{"formula": "Sc₂TiZnN", "sg": "P4/mmm", "case": "point defect Ti_Zn⁰, supercell of 30 atoms", "xc": "HSE06 hybrid DFT", "electronic DOS in a window of about ±0.4 eV centered on the Fermi energy [states/eV per atom]": 0.418}
{"formula": "A15 Ta₃Au", "case": "point defect Sc_Ta, site fraction 1/24", "xc": "GGA-PBEsol", "electronic DOS in a window of about ±0.4 eV centered on the Fermi energy [states/eV per atom]": 1.050}
{"formula": "TaCo₄Ag", "sg": "F4̄3m", "case": "point defect Oᵢ⁰, supercell of 24 atoms", "xc": "HSE06 hybrid DFT", "remark": "doubtful: the cells may be in different spin or electronic states, so their differences needn't come from the stated change", "electronic DOS in a window of about ±0.4 eV centered on the Fermi energy [states/eV per atom]": 0.293, "spin polarization near E_F [%]": -8.00, "M_tot per cell [Bohr magnetons]": 25.83, "largest atomic spin magnetic moment [Bohr magnetons]": 2.051}
{"formula": "MgY₃Pd₄", "sg": "P4/mmm", "xc": "GGA-PBEsol", "electronic DOS in a window of about ±0.4 eV centered on the Fermi energy [states/eV per atom]": 0.515}
{"formula": "In₃PAs₂", "sg": "P3̄m1", "case": "point defect V_In⁰ (next to 6 As), supercell of 24 atoms", "xc": "HISS", "electronic DOS in a window of about ±0.4 eV centered on the Fermi energy [states/eV per atom]": 0.436}
{"formula": "WTi₇Si₅Ge₃", "sg": "Pm", "xc": "HISS", "electronic DOS in a window of about ±0.4 eV centered on the Fermi energy [states/eV per atom]": 0.374}
{"formula": "Ba₃FeN₃", "sg": "P6₃/m", "xc": "TM", "electronic DOS in a window of about ±0.4 eV centered on the Fermi energy [states/eV per atom]": 0.236, "largest atomic spin magnetic moment [Bohr magnetons]": 1.455}
{"formula": "Ti2Pt", "sg": "I4/mmm", "case": "neutral O interstitial, 27-atom cell", "xc": "GGA-PBEsol", "electronic DOS in a window of about ±0.4 eV centered on the Fermi energy [states/eV per atom]": 0.724}
{"formula": "Ba2AgZn3Sb4", "sg": "C222", "case": "Ge substituting for Sb (site 1 of 3), 1 in 12", "xc": "HSE06 hybrid DFT", "remark": "doubtful", "electronic DOS in a window of about ±0.4 eV centered on the Fermi energy [states/eV per atom]": 0.177}
{"formula": "Y2PtSi3", "sg": "P6/mmm", "case": "Ti substituting for Y (next to 12 Si), 1 in 8", "xc": "GGA-PBEsol", "electronic DOS in a window of about ±0.4 eV centered on the Fermi energy [states/eV per atom]": 0.354}
{"formula": "Ca₂Ni₃ZnSi₄", "sg": "C222", "case": "point defect Pt_Ni (4-fold site), site fraction 1/9", "xc": "r2SCAN meta-GGA", "electronic DOS in a window of about ±0.4 eV centered on the Fermi energy [states/eV per atom]": 0.407}
{"formula": "VB3", "sg": "C2/m", "case": "neutral B vacancy (7-fold site), 24-atom cell", "xc": "r2SCAN meta-GGA", "electronic DOS in a window of about ±0.4 eV centered on the Fermi energy [states/eV per atom]": 0.272}